Simulation summary

Within rev-vdW-DF2 on r²SCAN+rVV10 geometries, one tungsten atom on an unsupported, defect-free monolayer of 1T-TiS₂ (remark: not checked against measurements; a trap on the path costs more to leave; assumes that the spin changes freely) is found to have a penetration barrier through the sheet from the landing site of 0.65 eV.